First-principles data

gray selenium (Se) / PBE0 (remark: doubtful: it includes the strain energy of another functional's geometry) / ΔE relative to P3121 -0.07 meV per atom
Si8CGe7 (C2), +0.75% biaxial strain in the (001) plane / HSE06@PBE / computed E$_g$ (direct) 1.003 eV